First-principles data

Q: What does ωB97M-V//ωB97X-D3(BJ) give for gaseous IrOCl (name: chlorooxoiridium) (remark: a ground state's spin is unsure)?
A: The Ir 5d character of the excess-electron orbital in the relaxed anion is 57 %, the O 2p character of the excess-electron orbital in the relaxed anion is 28 %, the Cl 3p character of the excess-electron orbital in the relaxed anion is 7 %, the Ir 6s character of the excess-electron orbital in the relaxed anion is 5 % and the r_rms of the extra electron's orbital in the relaxed anion is 1.5 Å.

Task: estimate the ωB97M-V//ωB97X-D3(BJ) result for gaseous Ir(acac)(CO) (name: (acetylacetonato)(carbonyl)iridium).
Answer: Ir 5d character of the excess-electron orbital in the relaxed anion 60 %, Ir 6s character of the excess-electron orbital in the relaxed anion 34 % and r_rms of the extra electron's orbital in the relaxed anion 1.5 Å